We ran HISS+SOC on Hf3CN2 in P-3m1, #164 and found that its density of states within about 0.2 eV of the Fermi level is 0.214 states/eV per atom.
When MnO in P42/mmc is calculated with HSE06 (remark: not the ground state), the density of states within about 0.2 eV of the Fermi level is 0.084 states/eV per atom, the spin polarisation near the Fermi level is 37.77 % and the largest spin moment on one atom is 4.295 μB. In experiments on MnO (rock-salt, Fm-3m), the ordered moment is 4.7 μB (for Mn).
We ran HSE06 on BaMgPd2Ag2 in P-3m1, #164 and found that its density of states within about 0.2 eV of the Fermi level is 0.293 states/eV per atom, its elastic constant C11 is 73.29 GPa, its elastic constant C12 is 70.34 GPa, its elastic constant C13 is 20.20 GPa, its elastic constant C33 is 77.43 GPa and its elastic constant C44 is 6.45 GPa.
When MoRuAl in I4mm is calculated with HSE06, the density of states within about 0.2 eV of the Fermi level is 0.394 states/eV per atom and the mean Fermi velocity is 5.565 10⁵ m/s.
When L12 TiCo3 in Pm-3m (+2.4% biaxial strain in the (110) plane) is calculated with BLYP+SOC, the density of states within about 0.2 eV of the Fermi level is 1.198 states/eV per atom, the largest spin moment on one atom is 1.100 μB and the largest orbital moment on one atom, in size is 0.061 μB.
We ran PBEsol on La4Ag2O in I4/mmm, #139 (at the lattice parameters of La4Cu2O) and found that its density of states within about 0.2 eV of the Fermi level is 0.676 states/eV per atom.
When Ru2AgCu3 in Amm2, #38 (under an applied pressure of 1.5 GPa) is calculated with BEEF-vdW, the density of states within about 0.2 eV of the Fermi level is 1.248 states/eV per atom.
When Ga4NAs2P in R3m, #160 is calculated with r2SCAN+SOC, the density of states within about 0.2 eV of the Fermi level is 0.058 states/eV per atom.
When Hf3S2Se3Te in P3m1, #156 (biaxial ε_∥ = -2.4%, (0001) plane) is calculated with r2SCAN+D3(BJ), the density of states within about 0.2 eV of the Fermi level is 0.165 states/eV per atom, the energy relative to the unstrained cell is 12.87 meV/atom and the mean in-plane stress, positive in tension is -3.344 GPa.
We ran optB88-vdW on CoNiAgIr in Pmm2, #25 (at the lattice parameters of CoNiAgCu) and found that its density of states within about 0.2 eV of the Fermi level is 1.296 states/eV per atom, its mean Fermi velocity is 2.457 10⁵ m/s, its spin polarisation near the Fermi level is -42.48 % and its largest spin moment on one atom is 1.562 μB.
We ran LDA (VWN) on Au3Ge in Pm-3m, #221 and found that its density of states within about 0.2 eV of the Fermi level is 0.296 states/eV per atom.
We ran r2SCAN+rVV10 on Co2NiRu5 in I4/mmm, #139 and found that its density of states within about 0.2 eV of the Fermi level is 1.147 states/eV per atom, its spin polarisation near the Fermi level is -3.74 % and its largest spin moment on one atom is 1.585 μB.
When Na2Fe2OTe2 in I4/mmm, #139 (at the lattice parameters of Na2Fe2OSe2) is calculated with LDA, the density of states within about 0.2 eV of the Fermi level is 0.946 states/eV per atom, the spin polarisation near the Fermi level is -23.83 % and the largest spin moment on one atom is 2.722 μB.
When MoPt6Zn in P4/mmm is calculated with r2SCAN-L, the density of states within about 0.2 eV of the Fermi level is 0.684 states/eV per atom.
When Pb2TaO4 in I4/mmm (at 2 GPa) is calculated with r2SCAN+rVV10, the density of states within about 0.2 eV of the Fermi level is 0.376 states/eV per atom.
When NiZnAl in Pmmm is calculated with LDA, the density of states within about 0.2 eV of the Fermi level is 0.360 states/eV per atom and the mean Fermi velocity is 7.379 10⁵ m/s.
When Ti4SiC2S in P-6m2, #187 is calculated with HSE06, the density of states within about 0.2 eV of the Fermi level is 0.296 states/eV per atom.
We ran PBEsol on Ba2Y2LiAg3 in I4mm, #107 (-1.5% [001] uniaxial strain) and found that its density of states within about 0.2 eV of the Fermi level is 0.877 states/eV per atom, its energy relative to the unstrained cell is 0.797 meV/atom and its uniaxial stress, positive in tension is -0.627 GPa.
When HfNi5 in Cmmm, #65 is calculated with HSE06, the density of states within about 0.2 eV of the Fermi level is 0.385 states/eV per atom.
We ran r2SCAN on RePd2 in Cmcm, #63 and found that its density of states within about 0.2 eV of the Fermi level is 0.677 states/eV per atom.
When V4GeSn3 in P-43m is calculated with AM05 (remark: not the ground state), the density of states within about 0.2 eV of the Fermi level is 2.760 states/eV per atom, the spin polarisation near the Fermi level is 43.34 % and the largest spin moment on one atom is 1.530 μB.
When AuIn2 in Fm-3m, #225 (-0.75% [110] uniaxial strain) is calculated with optB88-vdW, the density of states within about 0.2 eV of the Fermi level is 0.348 states/eV per atom, the mean Fermi velocity is 11.93 10⁵ m/s, the energy relative to the unstrained cell is 0.233 meV/atom and the uniaxial stress, positive in tension is -0.400 GPa.
We ran r2SCAN on Ti3S3Se2Te in R3 and found that its density of states within about 0.2 eV of the Fermi level is 0.258 states/eV per atom.
We ran rev-vdW-DF2 on Nb2Mo in Cmcm and found that its density of states within about 0.2 eV of the Fermi level is 0.823 states/eV per atom.
When TaPt in P4/nmm, #129 is calculated with SCAN, the density of states within about 0.2 eV of the Fermi level is 0.442 states/eV per atom and the mean Fermi velocity is 5.563 10⁵ m/s.
We ran PBEsol on Nb4Co3Ir in I4/mmm (-3% uniaxial strain along [110]) and found that its density of states within about 0.2 eV of the Fermi level is 0.944 states/eV per atom, its energy relative to the unstrained cell is 3.389 meV/atom and its uniaxial stress, positive in tension is -2.413 GPa.
When CaCu2As2 in P-3m1, #164 (at the lattice parameters of CaMn2As2) is calculated with LDA, the density of states within about 0.2 eV of the Fermi level is 0.546 states/eV per atom.
We ran optB88-vdW on LaAgSi in I41md, #109 (at the lattice parameters of LaZnSi) and found that its density of states within about 0.2 eV of the Fermi level is 0.784 states/eV per atom.
When SrLa in P-6m2, #187 (at the lattice parameters of CaLa) is calculated with LDA, the density of states within about 0.2 eV of the Fermi level is 1.614 states/eV per atom and the mean Fermi velocity is 2.447 10⁵ m/s.
When SrPtCuZn in R3m, #160 (+2.4% [1-100] uniaxial strain) is calculated with PBEsol, the density of states within about 0.2 eV of the Fermi level is 0.393 states/eV per atom, the mean Fermi velocity is 6.138 10⁵ m/s, the energy relative to the unstrained cell is 3.874 meV/atom and the uniaxial stress, positive in tension is 2.361 GPa.
We ran optB88-vdW on LuGeTe in P4/nmm, #129 and found that its density of states within about 0.2 eV of the Fermi level is 0.502 states/eV per atom.
When PtRh2 in Cmcm, #63 is calculated with LDA, the density of states within about 0.2 eV of the Fermi level is 1.871 states/eV per atom.